Simulation summary

According to DFT-LDA, the Ti2GaN (11-20) surface (R3m) (8.9-Å-thick slab) has an average DOS within approximately ±0.2 eV of the Fermi level of 0.621 states/eV per atom.
According to BEEF-vdW, the (100) surface of LaPtRhGe2 (P4/nmm) (6.4 Å film) has an average DOS within approximately ±0.2 eV of the Fermi level of 0.776 states/eV per atom.